{"formula": "Cs1 F8 K2 U1", "sg": "I4/mmm, tetragonal", "xc": "r²SCAN+U", "number of electrons in occupied 5f states per U atom": 2.3, "barycentre of the filled part of the U 5f band referenced to the valence band edge Ev [eV]": -2.23, "number of electrons in occupied 2p states per F atom": 5.5, "barycentre of the filled part of the F 2p band referenced to the valence band edge Ev [eV]": -3.29}
{"formula": "Al3 La1 O7 Yb1", "sg": "P21, monoclinic", "xc": "DFT (r2SCAN)", "number of electrons in occupied 5d states per La atom": 1.1, "lanthanum 5d band centre (filled states only, Fermi level at zero) [eV]": -7.14, "number of electrons in occupied 4f states per La atom": 0.2, "lanthanum 4f band centre (filled states only, Fermi level at zero) [eV]": -6.05, "number of electrons in occupied 5d states per Yb atom": 0.8, "ytterbium 5d band centre (filled states only, Fermi level at zero) [eV]": -6.93}
{"formula": "F8 Ni2 Sr1 Zn1", "sg": "Cmmm, orthorhombic", "xc": "r²SCAN+U", "number of electrons in occupied 3d states per Zn atom": 10, "barycentre of the filled part of the Zn 3d band referenced to the valence band edge Ev [eV]": -3.09, "number of electrons in occupied 3d states per Ni atom": 8.1, "barycentre of the filled part of the Ni 3d band referenced to the valence band edge Ev [eV]": -1.54, "number of electrons in occupied 2p states per F atom": 5.7, "barycentre of the filled part of the F 2p band referenced to the valence band edge Ev [eV]": -2.57}
{"formula": "Sc4Ta2Al3C3", "sg": "C2/c", "xc": "DFT (r2SCAN)", "number of electrons in occupied 3d states per Sc atom": 1.8, "scandium 3d band centre (filled states only, Fermi level at zero) [eV]": -2.12, "number of electrons in occupied 5d states per Ta atom": 3.8, "tantalum 5d band centre (filled states only, Fermi level at zero) [eV]": -2.89, "number of electrons in occupied 3p states per Al atom": 2.4, "aluminum 3p band centre (filled states only, Fermi level at zero) [eV]": -2.33}
{"formula": "Ag2 In3 La2", "sg": "Cmcm, orthorhombic", "xc": "DFT (r2SCAN)", "number of electrons in occupied 5s states per In atom": 1.2, "indium 5s band centre (filled states only, Fermi level at zero) [eV]": -5.57, "number of electrons in occupied 5p states per In atom": 2.3, "indium 5p band centre (filled states only, Fermi level at zero) [eV]": -1.80}
{"formula": "Ta2Mn3Ru", "sg": "P63/mmc", "xc": "DFT (r2SCAN)", "number of electrons in occupied 5d states per Ta atom": 4.0, "tantalum 5d band centre (filled states only, Fermi level at zero) [eV]": -2.44, "number of electrons in occupied 3d states per Mn atom": 5.7, "manganese 3d band centre (filled states only, Fermi level at zero) [eV]": -2.62, "number of electrons in occupied 4d states per Ru atom": 7.3, "ruthenium 4d band centre (filled states only, Fermi level at zero) [eV]": -3.28}
{"formula": "Be2 Eu1 P2", "sg": "P-3m1, trigonal", "xc": "DFT (r2SCAN)", "number of electrons in occupied 5d states per Eu atom": 1.7, "number of electrons in occupied 4f states per Eu atom": 6.8, "europium 4f band centre (filled states only, Fermi level at zero) [eV]": -0.36, "number of electrons in occupied 3p states per P atom": 3.7, "phosphorus 3p band centre (filled states only, Fermi level at zero) [eV]": -3.63}
{"formula": "Cs11 O3 Rb1", "sg": "Pmn21, orthorhombic", "xc": "r²SCAN+rVV10", "number of electrons in occupied 5p states per Cs atom": 5.9, "cesium 5p band centre (filled states only, Fermi level at zero) [eV]": -10.47, "number of electrons in occupied 4p states per Rb atom": 6.0, "rubidium 4p band centre (filled states only, Fermi level at zero) [eV]": -13.66, "number of electrons in occupied 2p states per O atom": 5.4, "oxygen 2p band centre (filled states only, Fermi level at zero) [eV]": -1.97}
{"formula": "Sc6PtBi2", "sg": "P-62m", "xc": "DFT (r2SCAN)", "number of electrons in occupied 3d states per Sc atom": 1.9, "scandium 3d band centre (filled states only, Fermi level at zero) [eV]": -1.74, "number of electrons in occupied 5d states per Pt atom": 8.9, "platinum 5d band centre (filled states only, Fermi level at zero) [eV]": -3.96, "number of electrons in occupied 6s states per Bi atom": 1.7, "bismuth 6s band centre (filled states only, Fermi level at zero) [eV]": -11.70}
{"formula": "Mg17InAl11", "sg": "Cm", "xc": "DFT (r2SCAN)", "number of electrons in occupied 5s states per In atom": 1.4, "indium 5s band centre (filled states only, Fermi level at zero) [eV]": -6.08, "number of electrons in occupied 5p states per In atom": 3.2, "indium 5p band centre (filled states only, Fermi level at zero) [eV]": -3.26, "number of electrons in occupied 3p states per Al atom": 3.0, "aluminum 3p band centre (filled states only, Fermi level at zero) [eV]": -3.22}
{"formula": "Cu1 Rh1 Y1", "sg": "Cmcm, orthorhombic", "xc": "DFT (r2SCAN)", "number of electrons in occupied 4d states per Y atom": 2.0, "yttrium 4d band centre (filled states only, Fermi level at zero) [eV]": -2.47, "number of electrons in occupied 4d states per Rh atom": 8.5, "rhodium 4d band centre (filled states only, Fermi level at zero) [eV]": -2.33, "number of electrons in occupied 3d states per Cu atom": 9.7, "copper 3d band centre (filled states only, Fermi level at zero) [eV]": -2.92}
{"formula": "Li1 Se3 Th1 Tl1", "sg": "Cmcm, orthorhombic", "xc": "r²SCAN+rVV10", "number of electrons in occupied 4p states per Se atom": 4.6, "barycentre of the filled part of the Se 4p band referenced to the valence band edge Ev [eV]": -1.60}
{"formula": "Cl1 Np1 O4 P1", "sg": "C2/m, monoclinic", "xc": "r²SCAN+U", "number of electrons in occupied 6d states per Np atom": 1.4, "barycentre of the filled part of the Np 6d band referenced to the valence band edge Ev [eV]": -3.92, "number of electrons in occupied 5f states per Np atom": 3.6, "barycentre of the filled part of the Np 5f band referenced to the valence band edge Ev [eV]": -0.87, "number of electrons in occupied 3p states per P atom": 1.0, "barycentre of the filled part of the P 3p band referenced to the valence band edge Ev [eV]": -5.62}
{"formula": "AgSCN", "sg": "C2/c", "xc": "DFT (r2SCAN)", "number of electrons in occupied 3p states per S atom": 4.3, "barycentre of the filled part of the S 3p band referenced to the valence band edge Ev [eV]": -3.56}
{"formula": "P1 S1 Sc1", "sg": "Pnma, orthorhombic", "xc": "DFT (r2SCAN)", "number of electrons in occupied 3d states per Sc atom": 1.8, "number of electrons in occupied 3p states per P atom": 3.5, "number of electrons in occupied 3p states per S atom": 4.7, "sulfur 3p band centre (filled states only, Fermi level at zero) [eV]": -3.47}
{"formula": "Au1 La2 N1 Ni1", "sg": "P4/mmm, tetragonal", "xc": "DFT (r2SCAN)", "number of electrons in occupied 5d states per La atom": 2.0, "lanthanum 5d band centre (filled states only, Fermi level at zero) [eV]": -2.61, "number of electrons in occupied 4f states per La atom": 0.2, "lanthanum 4f band centre (filled states only, Fermi level at zero) [eV]": -2.25, "number of electrons in occupied 3d states per Ni atom": 8.6, "nickel 3d band centre (filled states only, Fermi level at zero) [eV]": -2.11}
{"formula": "Al4 Ca2 Cu3 Zn1", "sg": "P-4m2, tetragonal", "xc": "DFT (r2SCAN)", "number of electrons in occupied 3d states per Cu atom": 9.7, "copper 3d band centre (filled states only, Fermi level at zero) [eV]": -3.46, "number of electrons in occupied 3d states per Zn atom": 9.9, "zinc 3d band centre (filled states only, Fermi level at zero) [eV]": -7.59, "number of electrons in occupied 3p states per Al atom": 2.8, "aluminum 3p band centre (filled states only, Fermi level at zero) [eV]": -2.56}
{"formula": "conichalcite calcium copper arsenate hydroxide", "xc": "r²SCAN+U", "number of electrons in occupied 4p states per As atom": 1.2, "barycentre of the filled part of the As 4p band referenced to the valence band edge Ev [eV]": -4.93, "number of electrons in occupied 2p states per O atom": 5.1, "barycentre of the filled part of the O 2p band referenced to the valence band edge Ev [eV]": -2.90}
{"formula": "C1 In1 N1 Zr3", "sg": "P-3m1, trigonal", "xc": "DFT (r2SCAN)", "number of electrons in occupied 4d states per Zr atom": 2.7, "zirconium 4d band centre (filled states only, Fermi level at zero) [eV]": -2.92, "number of electrons in occupied 5s states per In atom": 1.2, "indium 5s band centre (filled states only, Fermi level at zero) [eV]": -5.40, "number of electrons in occupied 5p states per In atom": 2.2, "indium 5p band centre (filled states only, Fermi level at zero) [eV]": -2.42}
{"formula": "Sr2InGe", "sg": "Amm2", "xc": "DFT (r2SCAN)", "number of electrons in occupied 5s states per In atom": 1.4, "indium 5s band centre (filled states only, Fermi level at zero) [eV]": -5.21, "number of electrons in occupied 5p states per In atom": 2.7, "indium 5p band centre (filled states only, Fermi level at zero) [eV]": -1.50, "number of electrons in occupied 4s states per Ge atom": 1.6, "germanium 4s band centre (filled states only, Fermi level at zero) [eV]": -7.79}
{"formula": "Cu1 La1 Rh1", "sg": "Imma, orthorhombic", "xc": "DFT (r2SCAN)", "number of electrons in occupied 3d states per Cu atom": 9.7, "copper 3d band centre (filled states only, Fermi level at zero) [eV]": -3.09}
{"formula": "Al1 Ga3 La2 Ni4", "sg": "P-4m2, tetragonal", "xc": "DFT (r2SCAN)", "number of electrons in occupied 5d states per La atom": 2.2, "lanthanum 5d band centre (filled states only, Fermi level at zero) [eV]": -2.59, "number of electrons in occupied 4f states per La atom": 0.2, "lanthanum 4f band centre (filled states only, Fermi level at zero) [eV]": -1.68, "number of electrons in occupied 3d states per Ni atom": 8.9, "nickel 3d band centre (filled states only, Fermi level at zero) [eV]": -1.85}
{"formula": "P3 Si1 Te4 Y8", "sg": "R-3m, rhombohedral", "xc": "r²SCAN+rVV10", "number of electrons in occupied 4d states per Y atom": 2.1, "number of electrons in occupied 3p states per Si atom": 3.3, "silicon 3p band centre (filled states only, Fermi level at zero) [eV]": -1.94, "number of electrons in occupied 3p states per P atom": 4.0, "phosphorus 3p band centre (filled states only, Fermi level at zero) [eV]": -3.29, "number of electrons in occupied 5s states per Te atom": 1.6}
{"formula": "Ba1 F5 In1", "sg": "Pmc21, orthorhombic", "xc": "DFT (r2SCAN)", "number of electrons in occupied 5p states per Ba atom": 5.9, "barycentre of the filled part of the Ba 5p band referenced to the valence band edge Ev [eV]": -8.70, "number of electrons in occupied 5s states per In atom": 0.4, "barycentre of the filled part of the In 5s band referenced to the valence band edge Ev [eV]": -4.53, "number of electrons in occupied 5p states per In atom": 0.5, "barycentre of the filled part of the In 5p band referenced to the valence band edge Ev [eV]": -2.98}